First-principles data

Pt(111) bearing 3.7 terrace F per nm², etch step *PtF2 + *F → PtF3(g) (the Pt is an adatom, and takes F from the terrace), 1.07 nm² cell by rev-vdW-DF2//r²SCAN+rVV10 (remark: not checked against measurements; its electronic state is in doubt; the open-shell product is less sure) -> reaction energy (to the separated products) 2.84 eV, desorption energy of the gaseous product 3.14 eV
H₂* dissociation to 2 H* on Mo(110) pre-covered with 6.2 Br atoms/nm², 1.12 nm² cell by RPBE//rev-vdW-DF2 -> activation barrier from the adsorbed reactant 0.08 eV, reverse activation barrier from the separately adsorbed products 0.97 eV, energy of the transition state relative to the gas-phase reactant 0.01 eV, energy of the transition state less that on the clean surface, both relative to the gas 0.15 eV
gas-phase InOCl fragmenting into InO and atomic chlorine by PBE0-D3(BJ)//ωB97X-D3(BJ) (remark: not checked against measurements) -> bond dissociation energy at 0 K 3.14 eV
gaseous CH2, name: methylene by ωB97M-V without VV10//ωB97X-D3(BJ) (remark: not checked against measurements) -> mean static electronic polarizability 2.26 Å³
reaction Mo(N(CH3)2)2(NH)* → Mo(N(CH3)2)2* + NH* on Mo/N-terminated β-Mo2N(001) by harmonic transition-state theory on optB88-vdW//rev-vdW-DF2 (remark: the same calculation in rev-vdW-DF2 missed its lab check on barriers) -> log10 of the forward rate constant in s⁻¹ (200 °C) 2.0, log10 of the forward rate constant in s⁻¹ (300 °C) 4.1, log10 of the forward rate constant in s⁻¹ (400 °C) 5.5, log10 of the backward rate constant in s⁻¹ (300 °C, per site at unit coverages) 1.4
monoclinic (P21/c) HfO2, clamped to the polar phase's (001) plane at +2% biaxial strain, in its own lowest orientation by r2SCAN (remark: not checked against measurements) -> shortest edge of the pseudocubic cell 5.128 Å, middle edge of the pseudocubic cell 5.130 Å, longest edge of the pseudocubic cell 5.352 Å
gaseous CuCp(NMe3), name: (cyclopentadienyl)(trimethylamine)copper by B2GP-PLYP-D3(BJ)//ωB97X-D3(BJ) (remark: not checked against measurements; the ion is at best metastable) -> anion vertical detachment energy (the anion is in loosely held pieces) 1.36 eV
two-atom system of uncharged Cr and Tl in free space, lowest electronic state found by scalar-relativistic r²SCAN -> energy of the next electron configuration found above the lowest (1.1 Å apart) 0.24 eV, energy of the next electron configuration found above the lowest (1.3 Å apart) 0.34 eV, energy of the next electron configuration found above the lowest (1.4 Å apart) 0.12 eV, energy of the next electron configuration found above the lowest (1.5 Å apart) 0.29 eV, energy of the next electron configuration found above the lowest (1.6 Å apart) 0.01 eV, energy of the next electron configuration found above the lowest (1.8 Å apart) 0.28 eV
reaction Ta((CH3)3CN)(N(CH3)2)2* → Ta(N(CH3)2)2* + (CH3)3CN* on Al-terminated Al3Ta(110) by harmonic transition-state theory on rev-vdW-DF2 (remark: this method missed its lab check on barriers; the saddle has no imaginary mode on a rigid slab) -> log10 of the forward rate constant in s⁻¹ (200 °C) -1.1, log10 of the forward rate constant in s⁻¹ (300 °C) 1.2, log10 of the forward rate constant in s⁻¹ (400 °C) 2.8, log10 of the backward rate constant in s⁻¹ (300 °C, per site at unit coverages) 3.4
the gas-phase addition WO2Cl2 + SiH4 → WH(O)(SiH3O)Cl2 by PW6B95-D3(BJ)//ωB97X-D3(BJ) (remark: not checked against measurements) -> activation enthalpy at 298 K (from separated reactants, singlet path) 56.9 kJ/mol
pristine Rh(111), C atom (bonded to O and 2 C, and to Rh of the surface) of intact adsorbed acetone, coverage 1.01 per nm² by RPBE ΔSCF on r²SCAN+rVV10 geometries -> core-level C 1s binding energy (from the Fermi level, calibrated to one measured line) 284.84 eV
a-InGaZnO (In:Ga:Zn = 1:1:4), O atom (neighbours Zn at 1.90 Å (which has 4 O), Zn at 1.99 Å (4 O), In at 2.16 Å (6 O); 3.13 Å from the defect) at interstitial H (charge -1; as H on metal; nearest metals Zn at 1.7 Å, In at 1.9 Å, Zn at 2.5 Å, In at 2.9 Å and Zn at 3.2 Å) by r²SCAN ΔSCF (remark: not checked against measurements; a learned potential made the glass; usually not the lowest form at this charge; without the cell's charged background, about 0.2 eV higher per unit of positive charge) -> core-level O 1s binding-energy shift (relative to its element's mean in the defect-free film) -0.99 eV
ScPtSi (Pnma), r2SCAN structure, axes b < a < c by PBEsol -> ballistic conductance per area (across the (111) plane) 0.507 ×10¹⁵ S/m²
gaseous AsCl2(SH), name: dichloro(sulfanyl)arsine by PBE0-D3(BJ)//ωB97X-D3(BJ) (remark: not checked against measurements) -> vertical ionization energy 9.85 eV, adiabatic ionization energy 9.57 eV, adiabatic electron affinity 1.87 eV, anion vertical detachment energy 3.35 eV
amorphous SiO₂ with 4.1 OH nm⁻² after the reaction O-H* + WF₆ → O-WF₅* + HF, reaction WF5* + H2 → WHF4* + HF, 1.45 nm² cell, gas at 10 Pa by transition-state theory on ωB97M-V//r²SCAN+rVV10 (remark: not checked against measurements; one patch of a glass that a learned potential made; the reference surface relaxed to a lower form; the slab has a lower form) -> Arrhenius activation energy of the reaction from the adsorbed state (250 °C) 1.73 eV, log10 of the rate constant of the reaction from the adsorbed state in s⁻¹ (250 °C) -6.9, log10 of the reverse rate constant in s⁻¹ (250 °C) 7.4, log10 of the reaction probability per collision (250 °C) -19.7
a-InGaZnO (In:Ga:Zn = 1:1:2), O atom (neighbours Ga at 1.86 Å (which has 4 O), Zn at 2.02 Å (4 O), Zn at 2.10 Å (4 O), In at 2.34 Å (5 O); 2.66 Å from the defect) at interstitial H (charge -1; as H on metal; nearest metals Ga at 1.7 Å, In at 1.9 Å, Zn at 2.7 Å, In at 3.1 Å and Zn at 3.2 Å) by r2SCAN (remark: such values missed their lab check; a learned potential made the glass; usually not the lowest form at this charge; the sign means little, as η is near 1) -> quadrupole coupling C_Q of ¹⁷O 2.04 MHz, field-gradient asymmetry η 0.85
H at the Σ5 (310)[001] symmetric tilt grain boundary in fcc Ir, interstitial, 4.28 solute atoms per nm² by PBEsol+SOC + Landauer transport (remark: the same calculation in r2SCAN missed its lab check on pure metals' clean boundaries; may not be converged) -> specific resistance added to the clean boundary's -0.006 fΩ m², specific resistance 0.820 fΩ m², mean electron reflection probability 61.5 %, Landauer conductance per area 0.7504 ×10¹⁵ S/m²
a shorted capacitor of polar (Pca21) Hf0.5Zr0.5O2 (001) between Mo(110) electrodes, 8 cation planes thick, ordered alloy, at +2% biaxial strain, bcc Mo strained to fit the film, abrupt single-domain model, polarization counted from cubic fluorite by r²SCAN+rVV10 (remark: not checked against measurements) -> out-of-plane zero-field polarization of the structure in the film's middle (counted from cubic fluorite) 48.4 μC/cm², electric displacement field in the film's middle 48.1 μC/cm², out-of-plane strain in the film's middle (relative to the bulk at the same in-plane lattice) -0.2 %, mean out-of-plane polar cation-anion offset in the bulk 0.27 Å
cubic gallium arsenide, Fe on the Ga site by HSE06 (remark: spin-orbit coupling matters here, and is left out; less sure for a partly filled d or f shell; this method missed its lab check) -> transition level above valence band (0/-1) 0.37 eV, transition level below conduction band (0/-1) 0.98 eV; vs expt.: GaAs (F-43m): defect level above the valence band 0.52 eV (for Fe, acceptor, 0/-, Ga site), defect level below the conduction band 0.85 eV (for Fe, 218 K, acceptor, substitutional, DLOS)
clean Si(001)-2×1, with its top layer of Ge, reaction SiHCl3(g) → SiHCl2* + Cl* (dissociative adsorption; the two halves go to the two atoms of one dimer) at whichever two nearby dimer atoms give the lowest path (bare Ge and bare Ge), 2.36 nm² cell by r²SCAN+rVV10 -> length of the new Si-Ge bond in the product 2.36 Å, length of the new Cl-Ge bond in the product 2.20 Å
bare Ru(0001) surface, band of the Ru-C stretch of CH bonded to two C and Ru (mixed with the skeletal bend at CH bonded to two C and Ru; the higher in wavenumber of 2 such; one mode per cell) at the reacting site after the step aniline → NHPh* + H* (aniline dissociates at a bond to H), 1.0 nm² cell by r²SCAN+rVV10 (remark: such values missed their lab check in r2SCAN+rVV10; the product may have lower forms) -> harmonic wavenumber 519 cm-1, harmonic wavenumber with D in place of H 481 cm-1
chlorine-covered silicon (001) 2×1 surface, reaction C (second layer) + Si (top layer) → C (top layer) + Si (second layer) (direct exchange between the top two layers; the two bonded atoms swap places directly, with no adatom or vacancy to help), 2.36 nm² cell by rev-vdW-DF2//r²SCAN+rVV10 (remark: not checked against measurements) -> activation barrier 2.98 eV, reverse barrier (from an intermediate) 1.79 eV
sinoite (disilicon dinitride oxide), Fe on the Si site, charge 0, spin 2, about C1 symmetry, nucleus: Si with 1 O at 1.61 Å and 3 N at 1.72 to 1.73 Å, 3.01 Å from the atom with the most spin by HSE06 (remark: the isotropic part lacks core polarization) -> isotropic ²⁹Si hyperfine coupling a -6.90 MHz, axial ²⁹Si hyperfine coupling b (A∥ = a + 2b) -0.74 MHz
dysprosium-doped Hf₀.₅Zr₀.₅O₂ in the polar Pca2_1 phase, Dy on 12.5% of cation sites with compensating V_O on 3.12% of O sites, stress-free, one quasi-random Hf14Zr14Dy4O62 cell by LDA (remark: not checked against measurements) -> mean optical permittivity 5.17